{"compound": "Zn4Al", "space_group": "Cmmm", "method": "PET-OMat-S (machine-learned potential)", "formation energy per atom [eV atom⁻¹]": 0.1}